Computed values

With r²SCAN, we obtain for Sr2PdAu7 in P-4m2 an enthalpy of formation of -0.51 eV per atom.
With r2SCAN+rVV10, we obtain for rhombohedral CuMnIn4Se8 in #160 an enthalpy of formation of -0.64 eV per atom.
With r²SCAN, we obtain for Ag2Mn2InS6 in C2/m an enthalpy of formation of -0.60 eV per atom.
With r²SCAN, we obtain for hexagonal Ca3AuIn3Sn2 in #189 an enthalpy of formation of -0.67 eV per atom.
With r²SCAN, we obtain for tetragonal Sc6RuPd in #139 an enthalpy of formation of -0.37 eV per atom.
Calculations on RbSeBr3 in P1 with r2SCAN+rVV10 yield an enthalpy of formation of -0.87 eV per atom.
Calculations on rhombohedral Sr7YbIr2O12 in #155 with r²SCAN yield an enthalpy of formation of -2.59 eV per atom.
Calculations on monoclinic K3LaNd2Te6 in #12 with r2SCAN+rVV10 yield an enthalpy of formation of -1.70 eV per atom.
With r²SCAN, we obtain for SrTiNbIr2 in I-4m2 an enthalpy of formation of -0.62 eV per atom.
Calculations on Cs2TcBr6 in Fm-3m with r2SCAN+rVV10 yield an enthalpy of formation of -1.37 eV per atom.
With r²SCAN, we obtain for monoclinic Sr2EuAmO6 in #14 an enthalpy of formation of -3.01 eV per atom.
With r²SCAN, we obtain for triclinic La8RuAu2C in #2 an enthalpy of formation of -0.40 eV per atom.
Calculations on rhombohedral Mg3Cu2Al7 in #166 with r²SCAN yield an enthalpy of formation of -0.05 eV per atom.
Calculations on orthorhombic MoCo2Rh in #63 with r²SCAN yield an enthalpy of formation of -0.03 eV per atom.
Calculations on orthorhombic LaMg4Ag in #51 with r²SCAN yield an enthalpy of formation of -0.17 eV per atom.
Calculations on orthorhombic LaCu2In4 in #62 with r²SCAN yield an enthalpy of formation of -0.34 eV per atom.
Calculations on monoclinic Cs3CeAc2O6 in #12 with r2SCAN+U yield an enthalpy of formation of -2.83 eV per atom.
With r2SCAN+rVV10, we obtain for orthorhombic Rb2TaNiSe4 in #70 an enthalpy of formation of -1.07 eV per atom.
Calculations on trigonal Ba3PbZr2O9 in #164 with r²SCAN yield an enthalpy of formation of -3.04 eV per atom.
Calculations on monoclinic Zr2Bi in #12 with r²SCAN yield an enthalpy of formation of -0.37 eV per atom.
With r²SCAN, we obtain for orthorhombic La2Ni3P in #69 an enthalpy of formation of -0.71 eV per atom.
Calculations on rhombohedral ordered Zr0.5Ti1.5Se3 in #148 with r²SCAN yield an enthalpy of formation of -1.39 eV per atom.
With r2SCAN+U, we obtain for tetragonal Ba3Ti2O6 in #139 an enthalpy of formation of -3.09 eV per atom.
With r2SCAN+rVV10, we obtain for tetragonal Cs2PuBr2Cl4 in #139 an enthalpy of formation of -2.18 eV per atom.